scalar-relativistic ωB97M-V gives the Na–Ni pair (neutral atoms, isolated) (lowest electronic state found, head-on collision, by centre-of-mass energy) (remark: not checked against measurements) a classical turning point at 1 eV of 1.757 Å, a classical turning point at 3 eV of 1.585 Å, a classical turning point at 10 eV of 1.322 Å, a classical turning point at 30 eV of 1.092 Å, a classical turning point at 100 eV of 0.851 Å and a classical turning point at 300 eV of 0.624 Å.
r2SCAN gives sodium interstitial in amorphous W2C (relaxed from the largest voids, mean over sites) (remark: this method missed its lab check; a learned potential made the glass; the glass settled further at some sites; single hops understate the barrier to diffusion) a minimum single-hop barrier of 2.18 eV and a saddle-point solution energy of the lowest-barrier hop vs. bulk Na of 4.58 eV.
transition-state theory on ωB97M-V//r²SCAN+rVV10 predicts that Mo(CO)6 adsorbed on a full inhibitor layer of butylphosphonic acid (bound by BuPO3H2 + OH* → PC4H10O3* + H2O; 3.4 per nm²), less one molecule per cell, on amorphous SiO2 with 4.1 OH per nm² (1.45 nm² cell) (remark: not checked against measurements; one patch of a glass that a learned potential made; the slab has a lower form; with estimated vibrations) has a k_B T² d ln k_des/dT for molecular desorption at 250 °C of 0.88 eV, a decadic logarithm of the molecular desorption rate constant in s⁻¹ at 150 °C of 5.9, a decadic logarithm of the molecular desorption rate constant in s⁻¹ at 250 °C of 7.9 and a decadic logarithm of the molecular desorption rate constant in s⁻¹ at 350 °C of 9.3.
PBE0-D3(BJ)//ωB97X-D3(BJ) gives the gas-phase dissociative ionization e⁻ + CH2=CMeCOOMe → CH3OC(O)CCH2 + CH3⁺ + 2 e⁻ (parent molecule: methyl methacrylate) an E_th (thermochemical, 0 K) of 14.22 eV.
RPBE on rescaled rev-vdW-DF2 geometries predicts that P in place of one Rh atom in the top plane of the Rh(110) surface (remark: the same calculation in rev-vdW-DF2 missed its lab check on pure metals) has a formation energy of substitutional P at the Rh site relative to PH3(g) − 3/2 H2(g) and Rh(s) of -1.93 eV and an E_seg (vs. equivalent site 5.2 Å deep, negative when this site is preferred) of -1.81 eV.
PBEsol gives He migration by the interstitial mechanism in C54 TiSi2 (Fddd) (path: the lowest for long-range travel) (remark: a rival form or path lies close; not checked against measurements) a pressure derivative of the migration barrier, dE_m/dP of 0.9 Å3, a strain derivative of the migration barrier for biaxial strain in the (001) plane (tensile positive) of -13 meV/% and a strain coefficient of the migration energy under uniaxial tension along [100] of -28 meV/%.
r²SCAN-D4/SMD//B3LYP-D4 with 12 explicit outer waters predicts that the formation of [Ga(C6H4NO2)(H2O)4]²⁺ and 2 H2O from [Ga(H2O)6]³⁺ and C6H4NO2⁻ in aqueous solution (ligand, in any protonation state: picolinate) (remark: the same calculation in ωB97M-V/SMD missed its lab check; the method's mean absolute error on like measurements is 1.9 log units) has a log10 of the association constant at 25 °C of 6.3.
PBEsol gives the band of the scissor of CH2 bonded to C and S (one mode per cell) at the reacting site after the step EtSH → SEt* + H* (EtSH dissociates at a bond to H) on bare Ru(0001) surface (1.0 nm² cell) (remark: such values missed their lab check in r2SCAN+rVV10; the product may have lower forms) a harmonic vibrational wavenumber ν̃ of 1375 cm^-1.